DFT results

At the r2SCAN+rVV10 level, the reaction H2(g) + Cl* → H* + HCl(g) (exchange with a surface group; the molecule's H atom bonds to the surface group's Cl atom, and the rest of the molecule stays on the surface) at a surface Ga atom on otherwise clean GaSb(110) surface (H on an adjacent Sb, 1.58 nm² surface cell) shows a transition-state interatomic distance of the H–Cl bond made in the reaction of 1.43 Å, a TS bond length of the H–H bond that is cleaved of 1.26 Å, a R(Ga-Cl) in the transition-state geometry, bond broken of 2.67 Å and a lower bound on ν_imag at the transition state of 225 1/cm.
At the r2SCAN+rVV10 level, the reaction H2(g) + Cl* → H* + HCl(g) (exchange with a surface group; the molecule's H atom bonds to the surface group's Cl atom, and the rest of the molecule stays on the surface) at a surface In atom on otherwise clean InP(001)-2×4 with mixed dimers (a neighbouring P bears H, 2.77 nm² cell) shows a transition-state interatomic distance of the H–Cl bond made in the reaction of 1.65 Å, a TS bond length of the H–H bond that is cleaved of 0.95 Å, a R(In-Cl) in the transition-state geometry, bond broken of 2.97 Å and a lower bound on ν_imag at the transition state of 569 1/cm.